Computed values

MgLuNO (P4/mmm, no. 123) by PBEsol (remark: without LO-TO splitting) -> top zone-centre optical mode 523 1/cm
AgAlGeSe4 (I-4) by MACE-MPA-0 (machine-learned potential) -> G_Hill 15.46 GPa, aggregate Young's modulus Y (VRH) 39.70 GPa, stiffness matrix element C11 42.85 GPa, stiffness matrix element C12 20.01 GPa, stiffness matrix element C13 26.95 GPa, stiffness matrix element C33 43.64 GPa